When an In atom (with a share of the trapped electrons; neighbours O at 2.16, 2.18, 2.18 and 2.34 Å; nearest metal Zn at 2.57 Å; 2.91 Å from the defect) at interstitial H (charge -1; as a hydroxyl; nearest metals Ga at 2.4 Å, Zn at 2.5 Å, Ga at 2.7 Å, In at 2.9 Å and Zn at 3.0 Å) in amorphous InGaZnO₄ with a low mass density of 5.53 g cm⁻³ is calculated with DFT (r2SCAN) (remark: not checked against measurements; a learned potential made the glass; metals trap two of the electrons, and in HSE06 such forms are almost never as stable as charge +1; includes a lasting rearrangement of the glass; without the cell's charged background, about 0.2 eV higher per unit of positive charge; with the core hole its sign may differ), the initial-state contribution to the In 1s binding energy shift from the average over In atoms in the defect-free film is -0.29 eV and the initial-state In 1s core-level binding energy shift relative to the same atom in the defect-free structure is -0.15 eV.
We ran r²SCAN+rVV10//rev-vdW-DF2 on SiF₄ adsorbed at the Ni-terminated (100) face of δ-Ni₂Si, with axes b < a < c (remark: the same calculation in rev-vdW-DF2 missed its lab check) and found that its adsorption energy, with more negative values meaning stronger binding is -0.39 eV and its formation energy relative to HF(g), SiH₄(g) and H₂(g) is -5.93 eV.
We ran r²SCAN+rVV10 on rescaled r²SCAN geometries on Oᵢ migration in Os (P6₃/mmc) (remark: the same calculation in r2SCAN missed its lab check on diffusivities; reaching this path from the most stable site may cost more) and found that its [001] migration barrier ΔE_mig without zero-point vibrational energy (ZPVE) is 1.57 eV and its ZPE-corrected migration barrier in the [001] direction (ZPE from r2SCAN) is 1.54 eV.
When gaseous GaBr3(CO) (name: tribromo(carbonyl)gallium) is calculated with ωB97M-V//ωB97X-D3(BJ), the Br 4p component of the MO emptied upon vertical ionization is 100 % and the root-mean-square (RMS) radius of the orbital from which the electron is removed in vertical ionization is 2.3 Å.
We ran DFT (r2SCAN) on an O atom (neighbours Ga at 1.83 Å (which has 5 O), Ga at 1.90 Å (5 O), In at 2.11 Å (4 O); 3.2 Å from the defect) at an O vacancy (charge +1; the missing O was bonded to 1 In and 3 Ga; nearest metals Ga at 2.1 Å, In at 2.1 Å, Ga at 2.2 Å, Ga at 2.4 Å and Ga at 3.2 Å) in amorphous ternary oxide containing indium and gallium in a mole ratio of 1 to 2 (remark: a learned potential made the glass; it may ionize in a larger cell; this form is never the stable one in HSE06) and found that its s-orbital spin population in the atom's PAW sphere is 0.009 electrons and its n_p↑ − n_p↓ within the atomic PAW sphere is 0.056 electrons.
When Ta,N-codoped polar orthorhombic HfO₂ (Pca2₁) with Ta on 6.25% of cation sites and N on 3.12% of anion sites (stress-free, one quasi-random Hf30Ta2O62N2 cell, single domain, axis 1 the long one and 3 along the polarization as counted from fluorite) is calculated with r²SCAN+rVV10 (remark: not checked against measurements), the piezoelectric modulus e33 is -1.35 C/m2, the piezoelectric modulus e31 is -1.82 C/m2, the piezoelectric modulus e32 is -1.56 C/m2, the piezoelectric modulus e15 is -0.30 C/m2 and the piezoelectric modulus e24 is 0.69 C/m2.
We ran RPBE at r²SCAN's lattice on Mg on Si's site next to Mg on Si's site in 4H-SiC (P63mc) (4H polytype, charge -1, C1 but nearly Cs symmetry, local vibrational mode: the 2nd highest of 3, mostly of atoms other than the defect's Mg, in a phonon gap) (remark: its lab check passed, but had no case like this; the ground state's spin is unsure) and found that its ν_harm is 671 cm^-1.
We ran ωB97X-D3(BJ) on the product-side complex on the gas-phase ligand-exchange pathway from InF₃ + AlCl₃ to InClF₂ + AlCl₂F (singlet) and found that its r_Al–F (bond formed during the reaction) is 1.64 Å and its Al-F Mayer bond order (bond formed by the reaction) is 1.15.
When the reaction C2H6* → 2 CH3* on Si-terminated PtSi(011) (axes b < a < c) is calculated with RPBE//rev-vdW-DF2 (remark: not checked against measurements), the energy of reaction with all species adsorbed separately is -1.52 eV.
When substitutional Y on the Ga site in zinc-blende GaSb (F-43m) (in the growth that favours it most, with chemical potentials relative to the elements of -2.82 eV for Y and -0.42 eV for Ga) is calculated with r²SCAN+rVV10 with HSE06 band edges (remark: an unsure finite-size correction; not checked against measurements), the formation energy at the VBM for charge state +2 is 2.88 eV, the formation energy at the VBM for charge state 0 is 2.30 eV, the formation energy at the VBM for charge state -1 is 3.42 eV, the formation energy at the VBM for charge state -2 is 4.82 eV and the formation energy (E_F = E_g/2) is 2.30 eV.
We ran ωB97M-V/SMD//B3LYP-D4 on the oxidation of the Ge-H bond in the SiGe cluster model Ge(SiH₃)₂F-H by aqueous peracetic acid (3 further explicit waters, etchant at 1 mol/L, multistep oxidation) (remark: this method missed its lab check) and found that its reactant complex (RC) electronic energy relative to infinitely separated reactants is -37.5 kJ/mol, its ΔE_elec of the intermediate (adduct) vs. separated reactants is -44.8 kJ/mol and its electronic energy of the post-reaction complex with respect to the separated reactants is -431.5 kJ/mol.
We ran r²SCAN+rVV10 on polar orthorhombic (Pca21) Hf₀.₅Zr₀.₅O₂ with Te on 12.5% of the cation sites (stress-free, one quasi-random Hf14Zr14Te4O64 cell, single domain, axis 1 the long one and 3 along the polarization as counted from fluorite) (remark: not checked against measurements) and found that its piezoelectric coefficient d31 is -3.5 pm/V, its piezoelectric coefficient d32 is -1.3 pm/V, its piezoelectric coefficient d15 is -4.4 pm/V and its piezoelectric coefficient d24 is 7.5 pm/V.
We ran r²SCAN+rVV10 on Bi 3-atom cluster on dimerized Si(100)-(2×1) carrying a single H on every dimer atom (unreacted with the surface) (remark: this method missed its lab check; rests on an intact structure that is metastable against reacting with the surface) and found that its energy of the heaped or upright form less the flat-lying form is -0.09 eV.
When the aqueous [Ru(C₃H₂O₄)(H₂O)₄] complex (octahedral, singlet, ligand bound by 2 carboxyl O; ligand, in any protonation state: malonate) is calculated with ωB97M-V/SMD//B3LYP-D4 with no outer waters, the E(HOMO) is -7.689 eV, the LUMO level (possibly a diffuse orbital) is 0.554 eV, the gas-to-solution transfer energy (continuum solvent model) is -262.4 kJ/mol and the dipole moment is 20.24 D.
When the Σ11 (113)/[1-10] symmetrical tilt grain boundary in fcc aluminum is calculated with LAK + Landauer transport (remark: the same calculation in r2SCAN missed its lab check), the specific resistance is 0.362 fΩ m², the mean reflection coefficient for electrons is 33.8 % and the area-normalised Landauer conductance, G/A is 0.9337 ×10¹⁵ S/m².
When cleavage of hydrogen from surface-bound CH₃CHCH₂N(CH₃)CH₃, with CH₃N(CH₃)CH₂CHCH₂ and H both staying adsorbed, on θ-CuAl₂(001) terminated by aluminum is calculated with rev-vdW-DF2, the d_TS(C-H), breaking bond is 1.93 Å, the magnitude of the TS imaginary frequency with the slab atoms held fixed is 385 cm^-1, the net charge on the adsorbate at the saddle point (Bader partitioning) is -0.98 e and the ZPE difference between transition state and initial state is -0.18 eV.